Task: estimate the DFT-r2SCAN result for V2Rh3Ir3 [Pmmm, No. 47].
Answer: unscreened Drude plasma frequency ħω_p 5.36 eV, lowest unscreened intraband plasma energy over electric-field directions 5.06 eV, −ε_1/ε_2 at 633 nm 0.03, solar absorptivity of the opaque material 29 %, daylight transmission at 10 nm thickness 5 % and spectral width of the indefinite-permittivity range 0.00 eV

Task: estimate the DFT-r2SCAN result for Sc5Ir4Pt [P4/mmm, No. 123].
Answer: unscreened Drude plasma frequency ħω_p 4.88 eV, lowest unscreened intraband plasma energy over electric-field directions 3.42 eV, ħω of the lowest plasmon 12.63 eV, −ε_1/ε_2 at 633 nm 0.74, solar absorptivity of the opaque material 36 % and daylight transmission at 10 nm thickness 42 %

Task: estimate the DFT-r2SCAN result for Zr5Ge2As2 [Cmce, No. 64].
Answer: unscreened Drude plasma frequency ħω_p 2.12 eV, lowest unscreened intraband plasma energy over electric-field directions 1.80 eV, ħω of the lowest plasmon 18.15 eV, solar absorptivity of the opaque material 48 %, daylight transmission at 10 nm thickness 32 % and spectral width of the indefinite-permittivity range 0.00 eV

Q: What does DFT-r2SCAN give for VFe2Pt [P4/mmm, No. 123]?
A: The unscreened Drude plasma frequency ħω_p is 4.39 eV, the lowest unscreened intraband plasma energy over electric-field directions is 4.09 eV, the ħω of the lowest plasmon is 11.37 eV, the solar absorptivity of the opaque material is 39 %, the daylight transmission at 10 nm thickness is 10 % and the spectral width of the indefinite-permittivity range is 0.00 eV.

Q: What does DFT-r2SCAN give for CuGe2As3 [Imm2, No. 44]?
A: The unscreened Drude plasma frequency ħω_p is 1.88 eV, the lowest unscreened intraband plasma energy over electric-field directions is 1.00 eV, the ħω of the lowest plasmon is 17.46 eV, the solar absorptivity of the opaque material is 58 %, the daylight transmission at 10 nm thickness is 31 % and the spectral width of the indefinite-permittivity range is 0.12 eV.

Task: estimate the DFT-r2SCAN result for Sc2AuGe [P2_1/m, No. 11].
Answer: unscreened Drude plasma frequency ħω_p 3.30 eV, lowest unscreened intraband plasma energy over electric-field directions 2.13 eV, ħω of the lowest plasmon 13.86 eV, solar absorptivity of the opaque material 48 %, daylight transmission at 10 nm thickness 27 % and spectral width of the indefinite-permittivity range 0.00 eV

Task: estimate the DFT-r2SCAN result for NiPdGaAl [P4mm].
Answer: unscreened Drude plasma frequency ħω_p 7.28 eV, lowest unscreened intraband plasma energy over electric-field directions 7.06 eV, ħω of the lowest plasmon 17.66 eV, −ε_1/ε_2 at 633 nm 0.24, solar absorptivity of the opaque material 36 % and daylight transmission at 10 nm thickness 45 %

Task: estimate the DFT-r2SCAN result for Ti3Nb2Pt [Cmmm, No. 65].
Answer: unscreened Drude plasma frequency ħω_p 4.08 eV, lowest unscreened intraband plasma energy over electric-field directions 3.92 eV, ħω of the lowest plasmon 11.30 eV, −ε_1/ε_2 at 633 nm 0.23, solar absorptivity of the opaque material 34 % and daylight transmission at 10 nm thickness 18 %

Q: What does DFT-r2SCAN give for Hf4GeSi [I422, No. 97]?
A: The unscreened Drude plasma frequency ħω_p is 3.66 eV, the lowest unscreened intraband plasma energy over electric-field directions is 2.82 eV, the ħω of the lowest plasmon is 18.63 eV, the solar absorptivity of the opaque material is 48 %, the daylight transmission at 10 nm thickness is 28 % and the spectral width of the indefinite-permittivity range is 0.00 eV.

Task: estimate the DFT-r2SCAN result for Sc3TiN4 [Cmmm, No. 65].
Answer: unscreened Drude plasma frequency ħω_p 4.69 eV, ħω of the lowest plasmon 1.57 eV, width of the transparent region above the plasmon frequency 0.61 eV, solar absorptivity of the opaque material 57 %, daylight transmission at 10 nm thickness 75 % and spectral width of the indefinite-permittivity range 0.00 eV

Task: estimate the DFT-r2SCAN result for Mg2PdSi2 [P4/mbm, No. 127].
Answer: unscreened Drude plasma frequency ħω_p 4.42 eV, lowest unscreened intraband plasma energy over electric-field directions 3.82 eV, ħω of the lowest plasmon 15.62 eV, solar absorptivity of the opaque material 48 %, daylight transmission at 10 nm thickness 16 % and spectral width of the indefinite-permittivity range 0.39 eV

Q: What does DFT-r2SCAN give for Ti5Ni6Zn [Immm, No. 71]?
A: The unscreened Drude plasma frequency ħω_p is 3.16 eV, the lowest unscreened intraband plasma energy over electric-field directions is 2.68 eV, the ħω of the lowest plasmon is 14.79 eV, the solar absorptivity of the opaque material is 45 %, the daylight transmission at 10 nm thickness is 26 % and the spectral width of the indefinite-permittivity range is 0.00 eV.

Task: estimate the DFT-r2SCAN result for CuAuO2 [P6_3/mmc, No. 194].
Answer: unscreened Drude plasma frequency ħω_p 3.41 eV, lowest unscreened intraband plasma energy over electric-field directions 2.77 eV, ħω of the lowest plasmon 1.55 eV, width of the transparent region above the plasmon frequency 0.00 eV, solar absorptivity of the opaque material 57 % and daylight transmission at 10 nm thickness 49 %

Task: estimate the DFT-r2SCAN result for La2PdPtAl2 [Pmc2_1, No. 26].
Answer: unscreened Drude plasma frequency ħω_p 2.40 eV, lowest unscreened intraband plasma energy over electric-field directions 1.85 eV, ħω of the lowest plasmon 13.07 eV, −ε_1/ε_2 at 633 nm 0.08, solar absorptivity of the opaque material 42 % and daylight transmission at 10 nm thickness 26 %

Task: estimate the DFT-r2SCAN result for AcAg2Ge2 [I4/mmm, No. 139].
Answer: unscreened Drude plasma frequency ħω_p 4.41 eV, lowest unscreened intraband plasma energy over electric-field directions 4.33 eV, ħω of the lowest plasmon 12.93 eV, solar absorptivity of the opaque material 48 %, daylight transmission at 10 nm thickness 36 % and spectral width of the indefinite-permittivity range 0.00 eV

Task: estimate the DFT-r2SCAN result for Ca5Ga4 [C2/m, No. 12].
Answer: unscreened Drude plasma frequency ħω_p 2.56 eV, lowest unscreened intraband plasma energy over electric-field directions 2.00 eV, ħω of the lowest plasmon 11.85 eV, −ε_1/ε_2 at 633 nm 0.31, solar absorptivity of the opaque material 45 % and daylight transmission at 10 nm thickness 33 %